strontium mononitride (SrN) [C2/m], (001) slab, 6.6 Å thick layer by optB88-vdW => density of states within about 0.2 eV of the Fermi energy 0.748 states/eV per atom
Ta3Ag2, (110) slab, ~7 Å thick, outermost Ag replaced by Cu by PBEsol => density of states within about 0.2 eV of the Fermi energy 0.725 states/eV per atom
Fe3N2 [Pnma], (100) surface, 5.7 Å film by PBEsol (remark: doubtful) => density of states within about 0.2 eV of the Fermi energy 0.727 states/eV per atom, spin polarization ratio near the Fermi energy -8.83 %, max. atomic spin moment ms 1.528 Bohr magnetons
SrIr2Ge2 [I4/mmm], (100) slab, 4.2 Å thick layer by HISS (remark: doubtful) => density of states within about 0.2 eV of the Fermi energy 0.407 states/eV per atom
CoAl [P3m1], (11-20) surface, 6.7 Å film by PBEsol => density of states within about 0.2 eV of the Fermi energy 0.889 states/eV per atom, spin polarization ratio near the Fermi energy -45.53 %, max. atomic spin moment ms 1.522 Bohr magnetons
Ni3Cu [R-3m] by BEEF-vdW => density of states within about 0.2 eV of the Fermi energy 1.327 states/eV per atom, avg. Fermi velocity vF 2.492 10⁵ m/s, spin polarization ratio near the Fermi energy -72.81 %, max. atomic spin moment ms 0.613 Bohr magnetons
MoRuAl [I4mm], (110) slab, 6.2 Å thick layer by BEEF-vdW => density of states within about 0.2 eV of the Fermi energy 0.671 states/eV per atom
CaLaSe2 [I41/amd], (001) slab, 17.8 Å thick layer by r2SCAN (remark: doubtful: the k-mesh, or the interpolation on it, may be too coarse) => density of states within about 0.2 eV of the Fermi energy 0.340 states/eV per atom
HfZr2N [R-3m], (11-20) surface, 9.6 Å film by HLE17 => density of states within about 0.2 eV of the Fermi energy 1.085 states/eV per atom
Nb5W2 [I4/mmm], (100) slab, 8.0 Å thick layer by r²SCAN+SOC => density of states within about 0.2 eV of the Fermi energy 0.925 states/eV per atom
Y2AuZn [Fm-3m] by LDA => density of states within about 0.2 eV of the Fermi energy 0.760 states/eV per atom
HfNbCSn [P-3m1] by r2SCAN => density of states within about 0.2 eV of the Fermi energy 0.337 states/eV per atom
NiAgF2 [R-3m], (11-20) surface, 8.7 Å film by HSE06 (remark: doubtful) => density of states within about 0.2 eV of the Fermi energy 0.245 states/eV per atom, spin polarization ratio near the Fermi energy -72.62 %
MnIr3 [Pm-3m], (111) surface, 8.7 Å film by BEEF-vdW => density of states within about 0.2 eV of the Fermi energy 1.264 states/eV per atom, spin polarization ratio near the Fermi energy 18.29 %, max. atomic spin moment ms 3.504 Bohr magnetons
Hf2Ta3, (001) film, about 9 Å thick ({433} on the underlying cubic axes), with Ti for the outermost Hf by HSE06 => density of states within about 0.2 eV of the Fermi energy 0.814 states/eV per atom
ScPdCuSn [F-43m], (110) surface, 6.8 Å film by PBEsol => density of states within about 0.2 eV of the Fermi energy 0.679 states/eV per atom
Rh4Co [R-3m], (11-20) slab, 7.9 Å thick layer by LDA => density of states within about 0.2 eV of the Fermi energy 1.655 states/eV per atom, spin polarization ratio near the Fermi energy -5.37 %, max. atomic spin moment ms 1.817 Bohr magnetons
WZnAl2 [I-4m2], (100) slab, 3.7 Å thick layer by r2SCAN => density of states within about 0.2 eV of the Fermi energy 0.539 states/eV per atom
CaAuBi2 [P4/nmm], (100) surface, 11.7 Å film by HSE06 => density of states within about 0.2 eV of the Fermi energy 0.373 states/eV per atom
TiNbV [P4/nmm], (110) surface, 8.9 Å film by PBEsol => density of states within about 0.2 eV of the Fermi energy 1.489 states/eV per atom
Sc5SiSe4, (100) film, about 9 Å thick ({310} on the underlying cubic axes) by HSE06 => density of states within about 0.2 eV of the Fermi energy 0.369 states/eV per atom
Co2GaGe2 [P-3m1] by rMS-RPBEl => density of states within about 0.2 eV of the Fermi energy 0.329 states/eV per atom
NbWB [Cmcm], (001) surface, 4.7 Å film by r2SCAN => density of states within about 0.2 eV of the Fermi energy 0.425 states/eV per atom
Sc2MoSi2 [P4/mbm] by r2SCAN => density of states within about 0.2 eV of the Fermi energy 0.524 states/eV per atom
IrCo4Al5 [Cmmm], (100) slab, 8.1 Å thick layer by OFR2 => density of states within about 0.2 eV of the Fermi energy 0.642 states/eV per atom
CaRh2Al2 [P4/nmm], (100) slab, 4.3 Å thick layer by TASK => density of states within about 0.2 eV of the Fermi energy 0.539 states/eV per atom
Ru5RhPt2 [P3m1], (11-20) surface, 6.8 Å film by MS0 => density of states within about 0.2 eV of the Fermi energy 1.266 states/eV per atom
cobalt distannide (CoSn2), (100) slab, ~13 Å thick, outermost Sn replaced by Zr by LDA => density of states within about 0.2 eV of the Fermi energy 0.716 states/eV per atom
PdSn [Pnma], (110) slab, 5.0 Å thick layer by r²SCAN+SOC (remark: doubtful) => density of states within about 0.2 eV of the Fermi energy 0.321 states/eV per atom
TaCrAlC [P-6m2] by PBEsol => density of states within about 0.2 eV of the Fermi energy 0.604 states/eV per atom, spin polarization ratio near the Fermi energy 17.87 %, Hill shear modulus 126.7 GPa, modulus of elasticity (Hill average) 310.2 GPa, C11 353.7 GPa, C12 83.53 GPa
PdCuGa [I4mm], (100) slab, 4.6 Å thick layer by WC => density of states within about 0.2 eV of the Fermi energy 0.425 states/eV per atom
TaW4Mo5 [P4/mmm], (101) slab, 12.4 Å thick layer by mBEEF (remark: doubtful) => density of states within about 0.2 eV of the Fermi energy 0.685 states/eV per atom